DFT results

Q: What does r²SCAN give for Ni2Pd4Cu3Sn3 (P3m1, No. 156) (at a pressure of 4 GPa)?
A: The volume is 14.4 A^3/atom.

Task: estimate the PBEsol result for SrZnSn (P-6m2) (on the lattice of SrAgSn).
Answer: density of states N(E) averaged over approximately EF ± 0.2 eV 0.526 states/eV per atom

Q: What does PET-MAD-S 1.6 (machine-learned potential) give for Hf4GaGeC2 (P-6m2)?
A: The Hill shear modulus is 101.0 GPa, the Young's modulus E in the Hill approximation is 246.6 GPa, the elastic constant C11 is 267.3 GPa, the elastic constant C12 is 70.79 GPa, the elastic constant C13 is 96.75 GPa and the elastic constant C33 is 263.2 GPa.

Q: What does r²SCAN give for MoWSi4 (P4/nmm, No. 129) (ε_biax = +2% in the (001) plane)?
A: The cell length a is 3.273 angstrom, the unit-cell edge length c is 15.52 angstrom, the mass density is 7.829 g/cm^3, the mean distance to the closest neighbouring atom is 2.570 angstrom, the shortest Mo nearest-neighbour distance is 2.600 angstrom and the maximum first-shell Mo–neighbour separation r_max is 2.644 angstrom.

Q: What does PET-MAD-S 1.6+D3(BJ) (machine-learned potential) give for SrGeV2O8 (P-3, No. 147)?
A: The lowest optical phonon frequency at Γ (imaginary shown as negative) is 35.67 1/cm.

Q: What does PBEsol give for PbSiO3 (Amm2, No. 38)?
A: The conduction-band effective mass is 0.22 m_0.

Task: estimate the r²SCAN result for MgHg5SeTe5 (P3m1, No. 156).
Answer: mass density 7.089 g/cm^3, mean distance to the closest neighbouring atom 2.797 angstrom, cell length a 4.586 angstrom, unit-cell edge length c 22.43 angstrom and ⟨d⟩ from the Hg site to its 4 NNs 2.826 angstrom

Task: estimate the r²SCAN result for Ga4Al3InAs6Sb2 (Cm) (+2.4% uniaxial strain along [100]).
Answer: volume 25.3 A^3/atom

Task: estimate the r²SCAN result for Sn7Si2C3 (P3m1) (at 4 GPa).
Answer: density of states N(E) averaged over approximately EF ± 0.4 eV 0.350 states/eV per atom

Task: estimate the PBEsol+DMFT result for RhCo2Ni8 (C2/m) (-1.6% biaxial strain in the (010) plane).
Answer: max. long-lived d moment (PM state) 1.170 Bohr magnetons, largest unscreened (instantaneous) d-shell local moment 1.720 Bohr magnetons and m*/m_band 2.347

Q: What does r²SCAN+rVV10 give for C20H20F6O4PS12 (P-1, No. 2)?
A: The density of states N(E) averaged over approximately EF ± 0.4 eV is 0.067 states/eV per atom.

Task: estimate the PBEsol result for Ga6N4PAs (P3m1).
Answer: formation energy from the elements -0.27 eV atom⁻¹